DFT results

monoclinic ordered Ag4Al1.5Ga1.5 (Pm), Pm order with 42% unlike pairs | HSE06 hybrid DFT (remark: doubtful: it includes the strain energy of another functional's geometry) | E_rel (reference: Pm ordering, 67% unlike pairs) -3.242 meV/atom